Simulation summary

laitakarite (Bi4Se3), mobile holes (h⁺) | r2SCAN with spin–orbit coupling (remark: The undoped crystal's own electrons and holes change the coefficient by 10 μV/K or more up to 10²⁰ per cm³ at 300 K, up to 10²⁰ at 600 K and up to 10²¹ at 900 K, and the second set's often at heavier doping and lower temperature too. Those values, of which some even have their sign reversed, hang on the overlap, and on giving electrons and holes the same relaxation time. r2SCAN can close a real gap. HSE06 gives these bands no gap) | Seebeck coefficient at 900 K and a carrier concentration of 1e+18 cm⁻³: -74 μV K⁻¹ | Seebeck coefficient at 900 K and a carrier concentration of 1e+19 cm⁻³: -73 μV K⁻¹ | Seebeck coefficient at 900 K and a carrier concentration of 1e+20 cm⁻³: -57 μV K⁻¹ | Seebeck coefficient at 900 K and a carrier concentration of 1e+21 cm⁻³: 40 μV K⁻¹
Mg3MoN4 (space group Pmn21), electrons | r2SCAN with spin–orbit coupling | Seebeck coefficient at 900 K and a carrier concentration of 1e+18 cm⁻³: -829 μV K⁻¹ | Seebeck coefficient at 900 K and a carrier concentration of 1e+19 cm⁻³: -631 μV K⁻¹ | Seebeck coefficient at 900 K and a carrier concentration of 1e+20 cm⁻³: -432 μV K⁻¹ | Seebeck coefficient at 900 K and a carrier concentration of 1e+21 cm⁻³: -232 μV K⁻¹
Sr(OH)2 (space group Pnma), holes | HSE06 with spin–orbit coupling | Seebeck coefficient at 900 K and a carrier concentration of 1e+18 cm⁻³: 842 μV K⁻¹ | Seebeck coefficient at 900 K and a carrier concentration of 1e+19 cm⁻³: 644 μV K⁻¹ | Seebeck coefficient at 900 K and a carrier concentration of 1e+20 cm⁻³: 446 μV K⁻¹ | Seebeck coefficient at 900 K and a carrier concentration of 1e+21 cm⁻³: 251 μV K⁻¹
cubic CdPo (space group F-43m, #216), mobile holes (h⁺) | r2SCAN with spin–orbit coupling (remark: The undoped crystal's own electrons and holes change the coefficient by 10 μV/K or more up to 10¹⁹ per cm³ at 300 K, up to 10¹⁹ at 600 K and up to 10²⁰ at 900 K, and the second set's often at heavier doping and lower temperature too. Those values, of which some even have their sign reversed, hang on the gap, and on giving electrons and holes the same relaxation time. r2SCAN can close a real gap. HSE06 gives these bands no gap) | Seebeck coefficient at 900 K and a carrier concentration of 1e+18 cm⁻³: -39 μV K⁻¹ | Seebeck coefficient at 900 K and a carrier concentration of 1e+19 cm⁻³: 1 μV K⁻¹ | Seebeck coefficient at 900 K and a carrier concentration of 1e+20 cm⁻³: 158 μV K⁻¹ | Seebeck coefficient at 900 K and a carrier concentration of 1e+21 cm⁻³: 71 μV K⁻¹
Ba3SnO (space group Imma), electrons | HSE06 with spin–orbit coupling | Seebeck coefficient at 900 K and a carrier concentration of 1e+18 cm⁻³: 23 μV K⁻¹ | Seebeck coefficient at 900 K and a carrier concentration of 1e+19 cm⁻³: 6 μV K⁻¹ | Seebeck coefficient at 900 K and a carrier concentration of 1e+20 cm⁻³: -99 μV K⁻¹ | Seebeck coefficient at 900 K and a carrier concentration of 1e+21 cm⁻³: -94 μV K⁻¹
LiYSiO4 (space group P21/c), holes | r2SCAN with spin–orbit coupling | Seebeck coefficient at 900 K and a carrier concentration of 1e+18 cm⁻³: 812 μV K⁻¹ | Seebeck coefficient at 900 K and a carrier concentration of 1e+19 cm⁻³: 614 μV K⁻¹ | Seebeck coefficient at 900 K and a carrier concentration of 1e+20 cm⁻³: 417 μV K⁻¹ | Seebeck coefficient at 900 K and a carrier concentration of 1e+21 cm⁻³: 228 μV K⁻¹
NASICON-type BaZr4(PO4)6, mobile holes (h⁺) | r2SCAN with spin–orbit coupling (remark: The holes are so heavy that they may hop rather than move in bands, which the calculation assumes) | Seebeck coefficient at 900 K and a carrier concentration of 1e+18 cm⁻³: 863 μV K⁻¹ | Seebeck coefficient at 900 K and a carrier concentration of 1e+19 cm⁻³: 664 μV K⁻¹ | Seebeck coefficient at 900 K and a carrier concentration of 1e+20 cm⁻³: 466 μV K⁻¹ | Seebeck coefficient at 900 K and a carrier concentration of 1e+21 cm⁻³: 268 μV K⁻¹
orthorhombic ordered Sr0.5Ca1.5Sn (space group Pmc21, #26), conduction electrons | HSE06 with spin–orbit coupling | Seebeck coefficient at 900 K and a carrier concentration of 1e+18 cm⁻³: -204 μV K⁻¹ | Seebeck coefficient at 900 K and a carrier concentration of 1e+19 cm⁻³: -398 μV K⁻¹ | Seebeck coefficient at 900 K and a carrier concentration of 1e+20 cm⁻³: -256 μV K⁻¹ | Seebeck coefficient at 900 K and a carrier concentration of 1e+21 cm⁻³: -110 μV K⁻¹